Calculated properties

| Crystal | Symmetry | Functional | Formation energy [eV/atom] |
|---|---|---|---|
| LiCuSn | P63/mmc | DFT (PBEsol) | -0.25 |
| ZnSnO2 | P4mm | PBE+D3 | -1.24 |